First-principles data

## PdAs2 in Pnnm
r²SCAN results
energy of the top of the occupied d states: -2.75 eV